First-principles data

F6InSc (space group R-3) by r2SCAN → maximum zone-centre phonon frequency ω_max of the modelled cell 618.6 cm⁻¹, ΔE_mix vs. R-3c InF3 and R-3c ScF3 1.135 meV atom⁻¹
ordered Sn0.375Si0.625 (space group I-42m) by PET-OMAD-S (machine-learned potential) → maximum zone-centre phonon frequency ω_max of the modelled cell 320.5 cm⁻¹
La2LuO6Sc (space group P3m1) by PBE → maximum zone-centre phonon frequency ω_max of the modelled cell 620.7 cm⁻¹
ordered Mo0.5W0.5O3 (space group P4mm) by PBEsol → maximum zone-centre phonon frequency ω_max of the modelled cell 999.1 cm⁻¹
K3SbS4 (potassium tetrathioantimonate) (space group I-43m) by r2SCAN → maximum zone-centre phonon frequency ω_max of the modelled cell 357.5 cm⁻¹
Al2N4ScY (space group Cmmm) by SevenNet-l3i5 (machine-learned potential) → maximum zone-centre phonon frequency ω_max of the modelled cell 736.8 cm⁻¹
Li4TeSeO8 (space group Amm2) by SevenNet-0 (machine-learned potential) → maximum zone-centre phonon frequency ω_max of the modelled cell 801.1 cm⁻¹, ΔE_mix vs. Cmcm Li2SeO4 and Cmcm Li2TeO4 7.094 meV atom⁻¹
ordered Sc0.5Al0.5N (space group R-3m) by PBE → maximum zone-centre phonon frequency ω_max of the modelled cell 668.0 cm⁻¹
AlGaP2 (space group P-4m2) by PET-MAD-S 1.6 (machine-learned potential) → maximum zone-centre phonon frequency ω_max of the modelled cell 429.6 cm⁻¹, ΔE_mix vs. F-43m AlP and F-43m GaP 1.308 meV atom⁻¹
ordered CsHgSbSe1.5S1.5 (space group Cm) by PET-OMat-S (machine-learned potential) → maximum zone-centre phonon frequency ω_max of the modelled cell 274.3 cm⁻¹
ordered PbTe0.5S0.5 (space group P4/mmm) by PET-MAD-S 1.6 (machine-learned potential) → maximum zone-centre phonon frequency ω_max of the modelled cell 90.02 cm⁻¹
ordered In0.5Al0.25Ga0.25P0.75As0.25 (space group Pmm2) by r2SCAN → maximum zone-centre phonon frequency ω_max of the modelled cell 393.5 cm⁻¹, ΔE_mix vs. Pmm2 In2Al2P3As and Pmm2 In2Ga2P3As 4.205 meV atom⁻¹
AlIn2N6Sc3 (space group Cm) by SevenNet-0 (machine-learned potential) → maximum zone-centre phonon frequency ω_max of the modelled cell 647.3 cm⁻¹, ΔE_mix vs. Cm ScInN2 and Cm ScAlN2 29.45 meV atom⁻¹
AlAs (aluminium arsenide) by PBEsol → maximum zone-centre phonon frequency ω_max of the modelled cell 382.8 cm⁻¹
ordered Mg0.5Zn0.5Cl2, isolated sheet by PBE → maximum zone-centre phonon frequency ω_max of the modelled cell 340.3 cm⁻¹
Al4Cu7Ni5 (space group P-43m) by PET-OMat-S (machine-learned potential) → maximum zone-centre phonon frequency ω_max of the modelled cell 321.0 cm⁻¹, ΔE_mix vs. Fm-3m Cu3Al and Fm-3m Ni3Al -36.94 meV atom⁻¹
Al2GaIn3Se6, isolated sheet by SevenNet-0 (machine-learned potential) → maximum zone-centre phonon frequency ω_max of the modelled cell 343.0 cm⁻¹
BaO6SnSrZr (space group Pmmm) by MACE-MPA-0+D3(BJ) (machine-learned potential) → maximum zone-centre phonon frequency ω_max of the modelled cell 741.4 cm⁻¹
BaO6PbSrTi (space group Pmm2) by PBE → maximum zone-centre phonon frequency ω_max of the modelled cell 703.6 cm⁻¹
ordered Cd0.75Hg0.25Te (space group P-43m) by SevenNet-l3i5+D3(BJ) (machine-learned potential) → maximum zone-centre phonon frequency ω_max of the modelled cell 151.7 cm⁻¹, ΔE_mix vs. F-43m HgTe and F-43m CdTe 3.488 meV atom⁻¹
Ge (germanium) by LDA → maximum zone-centre phonon frequency ω_max of the modelled cell 289.9 cm⁻¹
Cd2HgSSe2 (space group P3m1) by PBEsol → maximum zone-centre phonon frequency ω_max of the modelled cell 280.2 cm⁻¹, ΔE_mix vs. P3m1 Cd2HgS3 and P3m1 Cd2HgSe3 -0.864 meV atom⁻¹
ordered In0.5Al0.5As0.25Sb0.75 (space group Amm2) by PBEsol → maximum zone-centre phonon frequency ω_max of the modelled cell 324.3 cm⁻¹
Bi2F8InTl (space group Cm) by SevenNet-0 (machine-learned potential) → maximum zone-centre phonon frequency ω_max of the modelled cell 432.6 cm⁻¹, ΔE_mix vs. P21 TlBiF4 and P21 InBiF4 -3.839 meV atom⁻¹